Task: estimate the DFT-PBE result for Sr2TiSnO6 [#87] (at the lattice parameters of Sr2HfSnO6).
Answer: mean electron mass 0.52 electron masses

Task: estimate the MACE-MPA-0 (machine-learned potential) result for Cd2ScAl3O8 [R-3m].
Answer: lowest optical phonon at the zone centre (negative if imaginary) 121.2 cm⁻¹

Q: What does HSE06@PBE give for Mg2Zn2STe3 [Pm] (+1.6% biaxial strain in the (001) plane)?
A: The calculated smallest direct gap is 1.354 eV.

Task: estimate the MACE-MPA-0 (machine-learned potential) result for ordered PtPdSi0.5Ge1.5 [#6].
Answer: lowest optical phonon at the zone centre (negative if imaginary) 53.13 cm⁻¹

Task: estimate the PET-MAD-S 1.6+D3(BJ) (machine-learned potential) result for wurtzite GaSb [#186].
Answer: volume 28 Å³ per atom

Task: estimate the MACE-MPA-0 (machine-learned potential) result for LiAg3Rh2O6 [#12].
Answer: volume 13 Å³ per atom

Task: estimate the DFT (LDA) result for Fe2CoNiB2 [Fmm2] (+1.5% biaxial strain in the (001) plane).
Answer: density of states within about 0.2 eV of the Fermi level 1.103 states/eV per atom, spin polarisation near the Fermi level -32.33 %, largest spin moment on one atom 1.421 μB, energy relative to the unstrained cell 3.894 meV/atom and mean in-plane stress, positive in tension 5.604 GPa

Task: estimate the GFN1-xTB (tight binding) result for ordered W0.5Mo0.5S2 [#187] (-1.5% biaxial strain parallel to (0001)) (remark: doubtful: it relaxed to a cell whose proportions differ from the given one's by over 8%).
Answer: mean electron mass 0.96 electron masses